According to r2SCAN, sodium scandium indium selenide (Na₂ScInSe₄) [P2/m, #10] has a formation energy from the elements of -1.41 eV/atom. At the r2SCAN level, NbCo₄In intermetallic [F4̄3m, #216] shows a formation energy from the elements of -0.01 eV/atom. At the r²SCAN+rVV10 level, sodium mercury telluride (Na₁₆Hg₃Te₈) [R3m, #160] shows a formation energy from the elements of -0.96 eV/atom. At the r2SCAN level, Zn₇Cu₃Ni₁₂RbTe₂ [P4/mmm, #123] shows a formation energy from the elements of -0.22 eV/atom. According to r²SCAN+U+rVV10, In₂Co₁₅Ag₁₅Sb₂O₃₈ [P3, #143] has a formation energy from the elements of -1.02 eV/atom. At the r2SCAN level, Na2SiO3 [Cmc21] shows a formation energy from the elements of -2.56 eV/atom. In the lab, it shows a formation enthalpy of -1561 kJ/mol. At the r2SCAN level, titanium mercury lead boride (Ti₅HgPbB₈) [P3m1, #156] shows a formation energy from the elements of -0.82 eV/atom. At the r²SCAN+rVV10 level, Cs₃GeTe₃ [C2/c, #15] shows a formation energy from the elements of -1.01 eV/atom.